DFT results

pre-reaction complex of the gas-phase protolysis Ta(CH<sub>3</sub>)<sub>3</sub>(OH)Cl + H<sub>2</sub>O → Ta(CH<sub>3</sub>)<sub>3</sub>(OH)<sub>2</sub> + HCl, total electron spin 0 by PBE0-D3(BJ)//ωB97X-D3(BJ) (remark: not checked against measurements) => H<sub>rel</sub> (298 K, separated reactants as zero) -18.2 kJ/mol